With PBEsol, we obtain for the (10-10) surface of NbTa$_{2}$P$_{3}$ (P-62m) (t$_{film}$ = 4.9 Å) a N(E) within ~0.2 eV of E$_{F}$ of 0.925 states/eV per atom.
Calculations on a 2D form of PtZrS$_{2}$Te$_{2}$ (Pm) (number of layers: 2) with r2SCAN yield a N(E) within ~0.2 eV of E$_{F}$ of 0.227 states/eV per atom.
With PBEsol, we obtain for a (001) film of Cu (about 14 Å thick, with Ru for the outermost Cu) (remark: doubtful) a N(E) within ~0.2 eV of E$_{F}$ of 0.758 states/eV per atom.
With PBEsol, we obtain for ordered W$_{0.6}$Mo$_{0.4}$ (C2/m) a N(E) within ~0.2 eV of E$_{F}$ of 0.540 states/eV per atom.
Calculations on the (11-20) surface of Al$_{3}$CuAg (P3m1) (t$_{film}$ = 4.2 Å) with r2SCAN yield a N(E) within ~0.2 eV of E$_{F}$ of 0.331 states/eV per atom.
Calculations on the (11-20) surface of ordered W$_{0.5}$Mo$_{0.5}$C (P-6m2) (t$_{film}$ = 5.8 Å) with BLYP yield a N(E) within ~0.2 eV of E$_{F}$ of 0.587 states/eV per atom.
Calculations on a (001)-oriented film of MnS (around 12 angstroms thick, outermost manganese swapped out for iron) with PBEsol yield a N(E) within ~0.2 eV of E$_{F}$ of 0.933 states/eV per atom, a spin polarisation near the Fermi level of -52.31 % and a largest single-site spin moment (m$_{max}$) of 3.695 Bohr magnetons.
Calculations on the (001) surface of B20 RhGe (t$_{film}$ = 4.8 Å) with r2SCAN (remark: doubtful) yield a N(E) within ~0.2 eV of E$_{F}$ of 0.270 states/eV per atom.
With PBE, we obtain for the (100) surface of ordered Al$_{0.75}$In$_{0.25}$ (I4/mmm) (t$_{film}$ = 4.2 Å) a N(E) within ~0.2 eV of E$_{F}$ of 0.608 states/eV per atom.
Calculations on the (001) surface of MnP-type NiGe (t$_{film}$ = 11.5 Å) with PBEsol yield a N(E) within ~0.2 eV of E$_{F}$ of 0.471 states/eV per atom.
Calculations on a (111)-oriented film of Cu$_{3}$Au (around 11 angstroms thick, outermost copper swapped out for silver) with PBE+D3 (remark: doubtful) yield a N(E) within ~0.2 eV of E$_{F}$ of 0.365 states/eV per atom.
Calculations on the (010) surface of BiLaBa (Imm2) (t$_{film}$ = 10.4 Å) with PBE yield a N(E) within ~0.2 eV of E$_{F}$ of 1.209 states/eV per atom.
Calculations on the (010) surface of W$_{2}$VN$_{3}$ (Amm2) (t$_{film}$ = 4.3 Å) with r2SCAN+SOC yield a N(E) within ~0.2 eV of E$_{F}$ of 0.642 states/eV per atom.
Calculations on a 2D form of SnTiSe$_{4}$ (P2/m) (layer number N = 1) with PBE+D3(BJ) yield a N(E) within ~0.2 eV of E$_{F}$ of 0.212 states/eV per atom.
Calculations on the (100) surface of rutile MoO2 (P42/mnm) (11.5 Å film) with PBE yield a N(E) within ~0.2 eV of E$_{F}$ of 0.759 states/eV per atom, a spin polarisation near the Fermi level of 10.70 % and a largest single-site spin moment (m$_{max}$) of 1.306 Bohr magnetons.
Calculations on a sheet of Ta2MoReS8 (Cm) (2 layers) with vdW-DF yield a N(E) within ~0.2 eV of E$_{F}$ of 0.342 states/eV per atom.
Calculations on the (010) surface of PdPtSi$_{2}$ (Pmc2$_{1}$) (t$_{film}$ = 6.1 Å) with PBE yield a N(E) within ~0.2 eV of E$_{F}$ of 0.495 states/eV per atom.
Calculations on ordered Ge$_{0.25}$Si$_{0.75}$ (C2) with r2SCAN (remark: doubtful) yield a N(E) within ~0.2 eV of E$_{F}$ of 0.055 states/eV per atom.
Calculations on a (001)-oriented film of AlAs (around 8 angstroms thick, outermost aluminum swapped out for indium) with optB88-vdW yield a N(E) within ~0.2 eV of E$_{F}$ of 0.432 states/eV per atom.
With PBEsol, we obtain for GaThSi (I-4m2) a N(E) within ~0.2 eV of E$_{F}$ of 0.693 states/eV per atom, a VRH shear modulus G of 51.32 GPa, a VRH Young's modulus of 133.2 GPa, a c$_{11}$ of 153.5 GPa, a c$_{12}$ of 85.19 GPa and a c$_{13}$ of 87.49 GPa.
Calculations on PtMo (Pmma) with LDA yield a N(E) within ~0.2 eV of E$_{F}$ of 0.727 states/eV per atom.
With r2SCAN, we obtain for delta′-NbN a N(E) within ~0.2 eV of E$_{F}$ of 0.177 states/eV per atom and a Fermi velocity averaged over the Fermi surface of 4.522 10⁵ m/s.
Calculations on the (100) surface of MnCoAs$_{2}$ (Pmn2$_{1}$) (t$_{film}$ = 3.4 Å) with PBE yield a N(E) within ~0.2 eV of E$_{F}$ of 0.748 states/eV per atom, a spin polarisation near the Fermi level of -7.16 % and a largest single-site spin moment (m$_{max}$) of 2.585 Bohr magnetons.
With PW91, we obtain for the (110) surface of NbRu2Al (Fm-3m) (8.7 Å film) a N(E) within ~0.2 eV of E$_{F}$ of 0.584 states/eV per atom.